spinel Lu2MgS4 | DFT-r2SCAN | average net Bader charge per Lu atom: 2.01 e | average net Bader charge per Mg atom: 1.69 e | average net Bader charge per S atom: -1.43 e
In-Sn-Bi compound In2SnBi (space group P4/mmm, tetragonal) | r2SCAN+rVV10 | average net Bader charge per In atom: 0.16 e | average net Bader charge per Sn atom: -0.08 e | average net Bader charge per Bi atom: -0.24 e
Sc-Ti-Cu compound Sc5TiCu4 (space group P4/mmm, tetragonal) | DFT-r2SCAN | average net Bader charge per Sc atom: 1.39 e | average net Bader charge per Ti atom: -0.83 e | average net Bader charge per Cu atom: -1.54 e
Ba2Pd3AgIn4 (space group P-4m2) | DFT-r2SCAN | average net Bader charge per Ba atom: 1.28 e | average net Bader charge per Pd atom: -0.94 e | average net Bader charge per Ag atom: -0.54 e | average net Bader charge per In atom: 0.19 e
YAcO2S (space group P4mm) | DFT-r2SCAN | average net Bader charge per Y atom: 2.16 e | average net Bader charge per Ac atom: 2.20 e | average net Bader charge per O atom: -1.45 e | average net Bader charge per S atom: -1.46 e
Ba4SrB3N6 (space group Im-3m) | DFT-r2SCAN | average net Bader charge per Ba atom: 1.37 e | average net Bader charge per Sr atom: 1.52 e | average net Bader charge per B atom: 2.07 e | average net Bader charge per N atom: -2.20 e
Mg5RhIn2 (space group I4/mmm) | DFT-r2SCAN | average net Bader charge per Mg atom: 1.42 e | average net Bader charge per Rh atom: -4.79 e | average net Bader charge per In atom: -1.16 e
potassium zinc tin oxide (K2ZnSnO4) (space group I-4, tetragonal) | DFT-r2SCAN | average net Bader charge per K atom: 0.84 e | average net Bader charge per Zn atom: 1.29 e | average net Bader charge per Sn atom: 2.32 e | average net Bader charge per O atom: -1.32 e
CaAgGa (space group Pnma) | DFT-r2SCAN | average net Bader charge per Ca atom: 1.39 e | average net Bader charge per Ag atom: -0.95 e | average net Bader charge per Ga atom: -0.44 e
technetium nickel phosphide (Tc3NiP4) (space group Pm, monoclinic) | DFT-r2SCAN | average net Bader charge per Tc atom: 0.44 e | average net Bader charge per Ni atom: 0.27 e | average net Bader charge per P atom: -0.40 e
La5IrGe2 (space group Pbam) | DFT-r2SCAN | average net Bader charge per La atom: 1.22 e | average net Bader charge per Ir atom: -2.25 e | average net Bader charge per Ge atom: -1.92 e
PbVO2(PO4) (space group P2_1/c, monoclinic) | DFT-r2SCAN | average net Bader charge per Pb atom: 1.59 e | average net Bader charge per V atom: 2.32 e | average net Bader charge per P atom: 3.86 e | average net Bader charge per O atom: -1.30 e
Sr-Au-Al compound Sr3Au2Al7 (space group R-3m, rhombohedral) | DFT-r2SCAN | average net Bader charge per Sr atom: 1.27 e | average net Bader charge per Au atom: -2.23 e | average net Bader charge per Al atom: 0.09 e
AgGaO(SeO4) (space group C2/c, monoclinic) | DFT-r2SCAN | average net Bader charge per Ag atom: 0.75 e | average net Bader charge per Ga atom: 2.03 e | average net Bader charge per Se atom: 2.95 e | average net Bader charge per O atom: -1.15 e
KYPo2 (space group R-3m, rhombohedral) | r2SCAN+rVV10 | average net Bader charge per K atom: 0.78 e | average net Bader charge per Y atom: 1.82 e | average net Bader charge per Po atom: -1.30 e
Ti2Cr4Ge3C3 (space group C2/c) | DFT-r2SCAN | average net Bader charge per Ti atom: 1.57 e | average net Bader charge per Cr atom: 1.05 e | average net Bader charge per Ge atom: -0.75 e | average net Bader charge per C atom: -1.69 e